DD-r2SCANH gives CsLiHgS2 (I-4m2) (at the lattice parameters of CsLiHgSe2) a calculated direct band gap of 2.473 eV. optB88-vdW gives ScInSb2S6 (R3m) (under biaxial strain of +3% in the (0001) plane) a calculated direct band gap of 0.705 eV. DD-r2SCANH predicts that SnHfO3 (R3m) (under biaxial strain of -4.5% in the (0001) plane) has a calculated direct band gap of 4.276 eV. HSE06 predicts that BeCN2 (I-4m2) (+4.5% (001) biaxial strain, out-of-plane dimension fixed) has a calculated direct band gap of 5.472 eV. DD-PBE0 gives InAl2PAs2 (P3m1) ([0001] axis strained uniaxially by -1%) a calculated direct band gap of 1.584 eV. DD-r2SCANH predicts that ZnAlBO4 (I-4) (under biaxial strain of +1.6% in the (001) plane) has a calculated direct band gap of 8.130 eV. PBEsol predicts that SrPb4Se5 (Immm) has a calculated direct band gap of 0.805 eV. PBEsol+D3(BJ) predicts that Al4CN2O (I-42m) has a calculated direct band gap of 2.445 eV. HSE06 predicts that W2OF8 (C2/m) has a calculated direct band gap of 1.166 eV. LC-ωPBE gives Ge6SSeTe4 (P3m1) (under biaxial strain of -2% in the (0001) plane) a calculated direct band gap of 3.783 eV. GW (G₀W₀@r2SCAN) gives SnGe2S6 (C2/c) a calculated direct band gap of 3.340 eV. LDA predicts that MgZn5S3Se3 (P3m1) (under biaxial strain of -1.2% in the (0001) plane) has a calculated direct band gap of 1.454 eV.